amorphous InGaZnO4, Ga atom (bonded to 5 O; 3.69 Å from the defect) at an O vacancy (charge 0; the missing O was bonded to 1 In, 2 Ga and 1 Zn; nearest metals In at 1.6 Å, Zn at 2.0 Å, Ga at 2.3 Å, Ga at 2.5 Å and Ga at 2.8 Å) by LAK on r2SCAN geometries (remark: such values missed their lab check; a learned potential made the glass) => quadrupole coupling C_Q of ⁷¹Ga -14.8 MHz
α-cristobalite SiO2(101) with a single-silanol density of 4.9 nm⁻², band of the antisymmetric Si-O stretch of O bonded to two Si (one mode per cell) at the reacting site after the step O-H* + Si(nPr)Cl3 → O-SiCl3* + C3H8, A_cell = 1.6 nm² by rev-vdW-DF2 (remark: the product may have lower forms) => mean length of the stretching bonds 1.628 Å
Rh⁻ production from gas-phase RhS by electron attachment with S atom loss by CCSD(T)//ωB97X-D3(BJ) (remark: not checked against measurements; some of this molecule's thresholds have a large triples correction; an atom's spin-orbit lowering may be too small) => thermochemical threshold energy at 0 K 2.41 eV
cleavage of the HCO–Cl bond in gas-phase HCOCl by CCSD(T)//ωB97X-D3(BJ) (remark: not checked against measurements) => bond dissociation energy at 0 K 3.48 eV
gaseous SnCl4⁻, doublet, anion of: tin tetrachloride by ωB97X-D3(BJ) => Hirshfeld charge on the Sn atom 0.34 e, least positive Hirshfeld charge on one Cl atom -0.37 e, most positive Hirshfeld charge on one Cl atom -0.31 e, Hirshfeld spin population on the Sn atom 0.41, lowest Hirshfeld spin population on one Cl atom 0.07, highest Hirshfeld spin population on one Cl atom 0.22
gaseous PtI, name: platinum monoiodide by ωB97M-V//ωB97X-D3(BJ) => Pt 5d share of the extra electron's orbital in the relaxed anion 60 %, Pt 6s share of the extra electron's orbital in the relaxed anion 34 %, I 5p share of the extra electron's orbital in the relaxed anion 6 %, root-mean-square radius of the extra electron's orbital in the relaxed anion 1.5 Å
structurally distorted (100)-oriented cubic TaN with a bare surface, surface Ta atom (bonded to 5 N, and to O of the adsorbate; 0.6 Å below the adsorbate-free surface's top heavy atom) beside intact adsorbed iPrOH, surface coverage 0.65 nm⁻² by RPBE ΔSCF on r2SCAN+rVV10 geometries (remark: its lab check passed, but had no case like this; the thin slab distorts; the surface is metastable, as it has a lower form; the slab is probably too thin, so it may be 0.4 eV off; its calibration, in a metal, may not carry over) => core-level Ta 4f7/2 binding energy (from the Fermi level, calibrated to one measured line) 23.80 eV
reaction As2H4(g) + e⁻ → AsH2AsH⁺(g) + H⁻(g) + e⁻, parent molecule: diarsane by ωB97M-V//ωB97X-D3(BJ) (remark: not checked against measurements) => thermochemical threshold energy at 0 K 10.47 eV
Σ7 (111) twist grain boundary in fluorite CoSi2 by r²SCAN (remark: not checked against measurements; may include another fault beside the boundary; a lower structure may exist) => work of separation 2.26 J/m²
8-formula-unit SrZrO3 perovskite supercell with 4 Ba substituted for Sr, one quasi-random cell, stress-free, space group Pmm2 by DD-PBE0 on r2SCAN+rVV10 geometries (remark: not checked against measurements) => calculated band gap 5.39 eV
second transition state in the aqueous cleavage of the Si-N bond of Si(NHSiH3)(OH)2-NHSiH3 (a cluster model of silicon nitride) by HF with H3O⁺, 3 further explicit waters, etchant at 1 mol/L, its parts already together, associative path; at this point: H transfer by ωB97M-V/SMD//B3LYP-D4 => Si-N Wiberg bond order (bond to the leaving group) 0.61, intrinsic atomic orbital charge on the central Si 1.87 e, intrinsic atomic orbital charge on the leaving N -1.08 e
I4/mmm Pt2Si(112) with one adsorbed Cl atom per cell, 137 Å² surface cell by LAK + Boltzmann transport (remark: the same calculation in r2SCAN missed its lab check on pure metals) => diffuseness 1 - p of electron scattering (share of drift momentum lost, 0 if specular) 0.844, added resistivity times thickness per surface of a thick film (averaged over current directions) 25.29 μΩ cm nm, added resistivity times thickness per surface of a thick film (current along [11-1]) 21.65 μΩ cm nm, added resistivity times thickness per surface of a thick film (current along [1-10]) 28.91 μΩ cm nm, diffuse-scattering cross-section per defect 5.9 Å², rise in resistivity times thickness over the clean surface's, scaled to one defect per nm² 1.78 μΩ cm nm
interstitial O at the coincidence interface of Al-terminated θ-CuAl2(001) with Ti(0001), 1.08 nm² of interface per solute atom, supercell with 3:15 surface cells, rotation angle 15°, in-plane strains in Ti of 0.1% and -3.6% by RPBE (remark: the same calculation in r2SCAN missed its lab check; an idealized interface, with no sites tried inside the Ti; the partner has distorted; the interface was relaxed in a higher electronic state; the fracture surfaces are metastable; the conductor would break within itself first) => Rice-Wang change in the work of separation per solute atom (negative if embrittling) (solute on the Ti fracture surface) -1.17 eV
the gas-phase oxidative addition IrCl3 + NH3 → IrH(NH2)Cl3 by ωB97M-V//ωB97X-D3(BJ) (remark: this method missed its lab check on transition metals' reaction enthalpies; a ground state's spin is unsure; strong spin-orbit coupling is left out) => reaction enthalpy at 298 K -43.3 kJ/mol, Gibbs energy of reaction at 100 °C and 1 bar 17.8 kJ/mol, Gibbs energy of reaction at 200 °C and 1 bar 33.9 kJ/mol, Gibbs energy of reaction at 300 °C and 1 bar 49.8 kJ/mol, Gibbs energy of reaction at 400 °C and 1 bar 65.4 kJ/mol
the gas-phase reaction CuCl(SMe2) → CuCl + Me2S by ωB97M-V//PBE0-D3(BJ) (remark: this method missed its lab check) => bond dissociation enthalpy at 298 K 161.9 kJ/mol, Gibbs energy of reaction at 298 K and 1 bar 120 kJ/mol, Gibbs energy of reaction at 500 K and 1 bar 90 kJ/mol, Gibbs energy of reaction at 700 K and 1 bar 61 kJ/mol
diamond-cubic Ge, Fe_i, charge state +1, 3 unpaired electrons, free-carrier scattering neglected, defect concentration 1 × 10²⁰ cm⁻³ by HSE06 (partly with r2SCAN force constants) + T-matrix and Boltzmann transport (remark: the same calculation in r2SCAN missed its lab check on dopants that give free carriers; leaves out scattering by the defect's spin or reorientation; rough, as its electronic state depends on the k-points; rough, as an atom is too loosely held to be harmonic) => lattice thermal conductivity at 300 K (with only the defect's force-constant change, as if it had no mass) 40.3 W/(m K)
gaseous NiCpH, name: (cyclopentadienyl)hydridonickel by binary-encounter-Bethe (BEB) theory on Hartree-Fock orbitals with an ωB97M-V threshold (remark: not checked against measurements; its ionization threshold is unsure; Hartree-Fock's electronic state may differ from DFT's) => electron-impact ionization rate coefficient (Maxwellian electrons, kT = 2 eV) 5.7e-16 m³/s, electron-impact ionization rate coefficient (Maxwellian electrons, kT = 3 eV) 3.7e-15 m³/s, electron-impact ionization rate coefficient (Maxwellian electrons, kT = 5 eV) 2e-14 m³/s, electron-impact ionization rate coefficient (Maxwellian electrons, kT = 10 eV) 9.6e-14 m³/s
clean TiN(100) vs. a-SiO2 with 4.1 OH/nm², initial uptake of tricarbonyl(cycloheptatriene)molybdenum after the inhibitor butanal (100 Pa; a full layer wherever it stays), p_precursor = 10 Pa by transition-state theory on r2SCAN+rVV10 (no better than guessing on published processes) (remark: this method missed its lab check on sticking probabilities; first steps on ideal surfaces, not a film's selectivity; one patch of a glass that a learned potential made; the slab has a lower form; this approach missed its lab check on selectivity; uptake on SiO2 may be too low; uptake on TiN(100) may be too low) => log10 of the uptake rate on TiN(100) over that on SiO2 (150 °C) -29.5
single F-for-Ti substitution 4.7 Å under the terminating Si plane of C54 TiSi2(111), a < b < c setting, F relaxes off-site by rev-vdW-DF2 (remark: this method missed its lab check on pure metals; the clean surface is partly reconstructed) => substitution energy (F taken from gaseous HF minus ½ H2, Ti returned to solid Ti) 4.31 eV
P-4m2 Si3Ge with 7.5×10²⁰ B atoms/cm³ occupying 2.08% of the Si positions, ordered alloy, periodic array of neutral dopants, site beside 4 Si, at the undoped r2SCAN lattice, site symmetry -42m, no spin-orbit coupling by r²SCAN (remark: the same calculation in HSE06 missed its lab check; another form is close in energy, and other methods may prefer it) => calculated change in the band gap (undoped host with as many holes in jellium) 0.016 eV, optical effective mass (undoped host with as many holes in jellium) 0.345 m_e, unscreened plasma energy (undoped host with as many holes in jellium) 1.74 eV
shorted capacitor of polar (Pca21) Hf0.5Zr0.5O2 (001) on Ti-ended TiN(111) and under W(110), 8 cation planes thick, ordered alloy, rock-salt TiN and bcc W strained to fit the film, abrupt single-domain model, polarization counted from cubic fluorite, at the top electrode by spin-polarized r2SCAN+rVV10 on geometries relaxed without spin (remark: the same calculation in r2SCAN+rVV10 missed its lab check; includes any change in the interface's bonding) => change in the electron barrier on polarization switching (pointing away from the electrode minus toward it) -0.69 eV
Si(001) with an overlayer of Si4O5N2, Si vacancy (charge -2; 0.6 Å into the Si from the interface; nearest its centre are Si at 0.7 Å, O at 1.0 Å and O at 1.9 Å) in a stack by PBEsol on HSE06 geometries (remark: atoms' shifts narrowly missed their lab check; one small model of the interface; atoms move off their sites) => initial-state Si 2p binding-energy shift caused by the defect (one atom 3.2 Å from the defect's centre) -0.48 eV, initial-state O 1s binding-energy shift caused by the defect (one atom 3.5 Å from the defect's centre, the lower in value of 2 sorts there) -0.88 eV, initial-state O 1s binding-energy shift caused by the defect (one atom 3.5 Å from the defect's centre, the higher in value of 2 sorts there) -0.47 eV, initial-state Si 2p binding-energy shift caused by the defect (one atom 3.5 Å from the defect's centre) -0.54 eV, initial-state N 1s binding-energy shift caused by the defect (one atom 3.7 Å from the defect's centre) -0.51 eV, initial-state Si 2p binding-energy shift caused by the defect (one atom 3.7 Å from the defect's centre) -0.96 eV
Al interstitial in a-Nb2O5, charge +3 e, most stable site in each amorphous cell, cell-averaged by r²SCAN (remark: a learned potential made the glass) => Bader charge of Al 2.59 e, net spin moment 0 μB
BN (F-43m), Ni_i, net charge: +2, unpaired electrons: 2, free-carrier scattering omitted by r2SCAN + T-matrix and Boltzmann transport (remark: this method missed its lab check on dopants that give free carriers; the defect's scattering is probably a little low; leaves out scattering by the defect's spin or reorientation; rough, as a distortion around the defect is nearly unstable) => lattice thermal conductivity at 300 K (1e17 defects/cm³) 809 W/(m K), lattice thermal conductivity at 300 K (1e18 defects/cm³) 765 W/(m K), lattice thermal conductivity at 300 K (1e19 defects/cm³) 562 W/(m K), lattice thermal conductivity at 300 K (1e20 defects/cm³) 243 W/(m K)
Si-doped monoclinic HfO2 (P21/c) with 6.25% of cation sites substituted, in-plane cell vectors of the polar phase's (001) plane scaled by -1% biaxial strain, own orientation of lowest energy, one special quasi-random Hf30Si2O64 cell by HSE06 on r2SCAN+rVV10 geometries (remark: not checked against measurements; the monoclinic phase is strongly distorted) => calculated band gap (counting any defect levels) 5.94 eV
MoSi2 (I4/mmm), nitrogen displaced off-center from the molybdenum lattice site by RPBE (remark: not checked against measurements) => formation energy relative to that of N's most stable site (extreme Mo-rich limit, where a native defect costs no energy) 4.36 eV, formation energy relative to that of N's most stable site (extreme Si-rich limit, where a native defect costs no energy) 0.00 eV, formation energy relative to that of N's most stable site (chemical potentials midway between their two extremes) 0.44 eV
Cl-Si(100) surface (2×1, 1 Cl on each dimer atom), etch step (*Si)2(*SiCl)SiCl + HCl(g) → (*Si)(*SiCl)SiCl2 + *SiH (HCl breaking the Si-Si back bond; biaxially strained by +2%), 1.23 nm² slab model by rev-vdW-DF2//r2SCAN+rVV10 (remark: not checked against measurements) => adsorption energy before reaction (negative if bound) -0.15 eV, reaction energy (from the separated reactants to the product) 0.01 eV
indium zinc oxide (amorphous, 1 In per 3 Zn), 11 non-hydroxyl O atoms (those within 4 Å of the defect) at interstitial H (charge +1; as a hydroxyl; nearest metals Zn at 2.3 Å, Zn at 2.4 Å, Zn at 2.5 Å, Zn at 2.6 Å and Zn at 2.7 Å) by r²SCAN (remark: not checked against measurements; a learned potential made the glass; without the cell's charged background, about 0.2 eV higher per unit of positive charge) => mean initial-state O 1s binding-energy shift (relative to the same atoms without the defect) 0.19 eV
amorphous phase of In-Ga-Zn-O with 4:1:1 cation stoichiometry, O atom (bonded to 3 In and 1 Zn; 2.69 Å from the defect) at an O vacancy holding two H (charge 0; as two H on metals; the missing O was bonded to 3 In and 1 Zn; nearest metals In at 2.1 Å, In at 2.1 Å, In at 2.1 Å, In at 3.3 Å and In at 3.8 Å) by r²SCAN (remark: not checked against measurements; a learned potential made the glass; includes a lasting rearrangement of the glass; with the core hole its sign may differ) => initial-state O 1s binding-energy shift (relative to its element's mean in the defect-free film) 0.36 eV, initial-state O 1s binding-energy shift (relative to the same atom without the defect) 0.54 eV
amorphous phase of In-Ga-Zn-O with 3:1:2 cation stoichiometry, H atom (neighbours In at 1.81 Å (which has 4 O), In at 2.28 Å (5 O), In at 2.43 Å (5 O); nearest O at 2.48 and 2.73 Å) at an O vacancy holding two H (charge +2; as one H on metal and a hydroxyl; the missing O was bonded to 4 In; nearest metals In at 2.0 Å, In at 2.2 Å, In at 2.3 Å, In at 2.5 Å and Ga at 3.5 Å) by HSE06 on r2SCAN geometries (remark: such values missed their lab check, which had only other elements; a learned potential made the glass; includes a lasting rearrangement of the glass) => quadrupole coupling C_Q of ²H 0.045 MHz, field-gradient asymmetry η 0.22
clean GaN(10-10) surface, etch step *Ga + *NH2 + HF(g) → *Ga-F + NH3(g) (HF turning NH2 into NH3; once the site has reacted with 2 HF), 0.99 nm² slab model by HSE06-D3(BJ)//r2SCAN+rVV10 (remark: not checked against measurements) => activation barrier (from the adsorbed state) 1.86 eV, transition-state energy (relative to the separated reactants) 0.99 eV, reverse barrier (from the adsorbed products) 0.95 eV
bare (0001)-oriented ruthenium surface, C atom (bonded to 3 C and Ru; one of 2 alike) of intact adsorbed Ru(EtCp)2, surface coverage 0.99 nm⁻² by RPBE ΔSCF on r2SCAN+rVV10 geometries (remark: not checked against measurements; at best metastable, as a reacted form is lower; the hole is probably overscreened in this small cell; a charge-transfer final state, so the main line may lie higher) => core-level C 1s binding-energy shift (relative to C bonded to 3 C and Ru in gaseous Ru(EtCp)2, after adding the adsorbate-free surface's work function) 0.28 eV